DFT results

- TlBiSe2 in R-3m, temperature: 600, bands: hse06, carriers: electrons, doping: 19: AMSET without the carriers' screening of phonons (r²SCAN's bands fitted to HSE06's, with spin-orbit coupling) thermoelectric power from AMSET for 10¹⁹ electrons/cm³ at 600 K -225 uV/K, n-type PF_max at 600 K calculated with AMSET 13.6 μW/(cm K²), AMSET power factor at 600 K and optimal electron doping along the most favourable axis 13.7 μW/(cm K²), AMSET n-type PF_best/PF_worst at 600 K and the optimal doping for the best axis 1.0, maximum n-type thermoelectric figure of merit at 600 K for an assumed κ_L 0.43
- KPbLaSn₂Te₅ in #160, temperature: 600, bands: hse06, carriers: electrons, doping: 19: AMSET without the carriers' screening of phonons (r²SCAN's bands fitted to HSE06's, with spin-orbit coupling) thermoelectric power from AMSET for 10¹⁹ electrons/cm³ at 600 K -324 uV/K, n-type PF_max at 600 K calculated with AMSET 8.1 μW/(cm K²), AMSET power factor at 600 K and optimal electron doping along the most favourable axis 12.2 μW/(cm K²), AMSET n-type PF_best/PF_worst at 600 K and the optimal doping for the best axis 480.2, maximum n-type thermoelectric figure of merit at 600 K for an assumed κ_L 0.32